crystal; space group; system; theory; remark; result
Li2Pb5; P4/mbm, no. 127; -; MS2; doubtful: the k-mesh, or the interpolation on it, may be too coarse; average DOS within approximately ±0.4 eV of the Fermi level 0.401 states/eV per atom
nickel selenide; Fm-3m, no. 225; -; DFT-PBEsol; -; "average DOS within approximately ±0.4 eV of the Fermi level 0.738 states/eV per atom; G_Hill 38.62 GPa; aggregate Young's modulus Y (VRH) 105.6 GPa; isotropic Poisson ratio (VRH) 0.367; aggregate compressional wave velocity V_P 4.872 km/s; aggregate shear-wave velocity V_S 2.232 km/s"
Zr2TaCo3; Cm; -; WC; -; "average DOS within approximately ±0.4 eV of the Fermi level 0.982 states/eV per atom; spin polarization near the Fermi level -13.38 %; maximum spin magnetic moment on a single atom 1.067 μ_B"
Al8CuNi6Pt; Pmmm, no. 47; -; DFT (LDA); -; average DOS within approximately ±0.4 eV of the Fermi level 0.342 states/eV per atom
Zr3Si3P8; P-6; -; DFT (LDA); -; average DOS within approximately ±0.4 eV of the Fermi level 0.355 states/eV per atom
Ba2TaSnO6; P4/mmm; +4.5% biaxial strain in the (001) plane; r2SCAN+SOC; doubtful; average DOS within approximately ±0.4 eV of the Fermi level 0.172 states/eV per atom
Ni4Sb3S5; R3; -; DFT-r2SCAN; -; average DOS within approximately ±0.4 eV of the Fermi level 0.512 states/eV per atom
Cd3S2Se; P2/m, no. 10; -2.4% biaxial strain in the (001) plane, other dimensions held; PBE+SOC; -; average DOS within approximately ±0.4 eV of the Fermi level 0.082 states/eV per atom
Ta4WS8; P-3m1; -; DFT-PBE; -; average DOS within approximately ±0.4 eV of the Fermi level 0.463 states/eV per atom
CoPW; Pnma, no. 62; at 3 GPa; PBE+SOC; -; average DOS within approximately ±0.4 eV of the Fermi level 0.632 states/eV per atom
Mo3ReS8; P-6m2, no. 187; -3.6% biaxial strain in the (0001) plane; DFT (LDA); -; average DOS within approximately ±0.4 eV of the Fermi level 0.214 states/eV per atom
Ge4Mo3Si4V; Imm2, no. 44; +2.4% biaxial strain in the (001) plane; DFT-PBEsol; -; average DOS within approximately ±0.4 eV of the Fermi level 0.311 states/eV per atom